nitrogen substituting for oxygen near the interface of amorphous HfO2 on amorphous InGa3Zn2O8, 2.3 Å into the amorphous InGa3Zn2O8 from interface 1, at a site bonded to 2 Ga + 1 In by r²SCAN (remark: one site in one model; shallow levels aren't counted; includes a wider rearrangement of the stack; a more oxidized form may be more stable; its depth differs with its charge) -> stable charge state at the a-InGa3Zn2O8 VBM 5 e, charge state of lowest formation energy at the conduction band minimum of amorphous InGa3Zn2O8 -1 e